DFT results

When a sheet of ScTeCl (+1% uniaxial strain along a shortest lattice vector) is calculated with DFT (LDA), the effective mass of electrons is 0.88 m_0.
When AgV2F7 (No. 15) is calculated with PBE+U, the magnetization M is 0.40 μ_B/atom.
When Cu2Mn2AsBi (No. 99) is calculated with DFT (r2SCAN), the magnetization M is 1.45 μ_B/atom.
We ran WC on ordered Zr0.5Hf0.5N (No. 59) and found that its DOS near EF (about ±0.2 eV) is 0.269 states/eV per atom.